We ran HSE06 on r2SCAN+rVV10 geometries on wurtzite AlN co-doped with Mg on 4.17% of cation sites and O on 4.17% of anion sites (zero stress, single Al46Mg2N46O2 SQS, homogeneous polarization switching via the nonpolar h-BN-like phase) (remark: not checked against measurements) and found that its barrier height for polarization switching is 199.1 meV per formula unit. We ran r2SCAN+rVV10 on wurtzite GaN doped with Ti (12.5% of cation sites), charge-compensated by cation vacancies (4.17% of cation sites) (zero stress, one Ga40Ti6N48 SQS supercell, best unconstrained minimum-energy path found for switching 48 f.u.) (remark: not checked against measurements) and found that its barrier height for polarization switching is 106.2 meV per formula unit. We ran HSE06 on r2SCAN+rVV10 geometries on polar orthorhombic (Pca21) ZrO2 with Pb on 9.38% of the cation sites and compensating vacancies on 4.69% of the O sites (stress-free, one quasi-random Zr29Pb3O61 cell, lowest unconstrained path found for polarization reversal in 32 formula units) (remark: not checked against measurements) and found that its barrier height for polarization switching is 51.7 meV per formula unit. We ran r2SCAN on ZrO2 in space group Pca2₁ (No. 29) ((111) thin film, +2% biaxial misfit strain, collective polarization reversal passing through the tetragonal structure) (remark: not checked against measurements) and found that its barrier height for polarization switching is 27.6 meV per formula unit and its c-axis spontaneous polarization, half the polarization change on switching is 45.0 μC/cm2. When polar orthorhombic (Pca21) Hf0.5Zr0.5O2 with Y on 6.25% of the cation sites, compensating vacancies on 1.56% of the O sites and uncompensated vacancies on 1.56% of the O sites (stress-free, one quasi-random Hf15Zr15Y2O62 cell, uniform polarization reversal with the polar and spacer layers swapping roles) is calculated with HSE06 on r2SCAN+rVV10 geometries (remark: not checked against measurements; an electronic state is unsure), the barrier height for polarization switching is 41.6 meV per formula unit. We ran r2SCAN+rVV10 on polar orthorhombic (Pca21) Hf0.5Zr0.5O2 with In on 3.12% of the cation sites and Ta on 3.12% of the cation sites (stress-free, one quasi-random Hf15Zr15InTaO64 cell, lowest unconstrained path found for polarization reversal in 32 formula units) (remark: not checked against measurements) and found that its barrier height for polarization switching is 56.7 meV per formula unit. We ran r2SCAN+rVV10 on AlN (wurtzite), Ca content 8.33% and Si content 8.33% of cation sites (film orientation (0001), biaxial strain +3%, one Al40Ca4Si4N48 SQS, switching path: uniform, via layered hexagonal) (remark: not checked against measurements) and found that its barrier height for polarization switching is 253.8 meV per formula unit, its E_reversed − E_initial (dopants fixed in place) is 3.0 meV per formula unit and its c-axis spontaneous polarization, half the polarization change on switching is 118.7 μC/cm2. We ran r2SCAN+rVV10 on polar Pca2₁ HfO2 with cation-site fractions of 12.5% La and 12.5% Ta (no applied stress, Hf24La4Ta4O64 quasirandom supercell (one configuration), homogeneous reversal via polar-spacer layer interchange) (remark: not checked against measurements; the polar phase is strongly distorted) and found that its barrier height for polarization switching is 26.2 meV per formula unit, its E_reversed − E_initial (dopants fixed in place) is -16.2 meV per formula unit and its c-axis spontaneous polarization, half the polarization change on switching is 40.4 μC/cm2. When ZrO2 (polar orthorhombic Pca2₁) doped with Al on 6.25% of the cation sublattice and charge-balanced by vacancies on 1.56% of O sites ((111) film, -1% biaxial strain, Zr30Al2O63 SQS cell, homogeneous polarization switching with polar and spacer layers interchanged) is calculated with PBEsol (remark: not checked against measurements; the polar phase is strongly distorted), the barrier height for polarization switching is 19.7 meV per formula unit, the E_reversed − E_initial (dopants fixed in place) is 16.1 meV per formula unit and the c-axis spontaneous polarization, half the polarization change on switching is 40.0 μC/cm2. When wurtzite-structure GaN with 4.17% of its cation sites occupied by In (zero stress, one Ga46In2N48 SQS supercell, best unconstrained minimum-energy path found for switching 48 f.u.) is calculated with PBEsol (remark: not checked against measurements), the barrier height for polarization switching is 111.7 meV per formula unit. We ran LDA on Hf0.5Zr0.5O2 (polar orthorhombic Pca2₁) doped with Mg on 3.12% of the cation sublattice and charge-balanced by vacancies on 1.56% of O sites (film orientation (111), biaxial strain +2%, one Zr16Hf15MgO63 SQS, switching path: uniform, via tetragonal) (remark: not checked against measurements) and found that its barrier height for polarization switching is 29.1 meV per formula unit, its E_reversed − E_initial (dopants fixed in place) is 4.7 meV per formula unit and its c-axis spontaneous polarization, half the polarization change on switching is 47.1 μC/cm2. We ran HSE06 on r2SCAN+rVV10 geometries on polar orthorhombic (Pca21) ZrO2 with Sb on 12.5% of the cation sites and compensating vacancies on 3.12% of the O sites (stress-free, one quasi-random Zr28Sb4O62 cell, lowest unconstrained path found for polarization reversal in 32 formula units) (remark: not checked against measurements; its saddle is one of uniform reversal) and found that its barrier height for polarization switching is 24.9 meV per formula unit.